compound; case; method; remark; result
amorphous InGaZnO₄; "Zn atom (bonded to 4 O; 3.68 Å from the defect) at interstitial H (charge -1; as a hydroxyl; nearest metals Zn at 2.2 Å, Ga at 2.4 Å, Ga at 2.6 Å, In at 2.7 Å and Ga at 3.1 Å)"; LAK on r²SCAN geometries; "such values missed their lab check; a learned potential made the glass; the structure isn't a minimum in HSE06; metals trap two of the electrons, and in HSE06 such forms are almost never as stable as charge +1; includes a lasting rearrangement of the glass"; ⁶⁷Zn quadrupolar coupling constant C_Q -12.8 MHz
amorphous In-Zn-O with In:Zn = 1:3; "Zn atom (bonded to 3 O and 1 H; to 4 O without the defect; 1.79 Å from the defect) at an O vacancy holding one H (charge +1; as H on metal; the missing O was bonded to 1 In and 3 Zn; nearest metals Zn at 1.9 Å, Zn at 2.0 Å, In at 2.3 Å, Zn at 2.4 Å and Zn at 3.1 Å)"; r²SCAN; "such values missed their lab check; a learned potential made the glass"; "⁶⁷Zn quadrupolar coupling constant C_Q 22.7 MHz; electric field gradient asymmetry parameter 0.54"